First-principles data

* Sr<sub>3</sub>Rh<sub>2</sub>O<sub>7</sub> (I4/mmm, No. 139): DFT-r2SCAN net moment 0.2 μB per atom
* RbHgPaCl<sub>6</sub> (P-31c, No. 163): r2SCAN+rVV10 energy above hull 105 meV/atom, cohesive energy 3.74 eV/atom, density 3.72 g/cm³, formation energy with spin-orbit coupling -1.923 eV/atom
* LiMn(SO<sub>4</sub>)F (P-1, No. 2): r2SCAN+U volume 12 Å³ per atom
* La<sub>3</sub>Rh<sub>7</sub>Cu<sub>2</sub> (R-3m, No. 166): DFT-r2SCAN energy of formation -0.6 eV per atom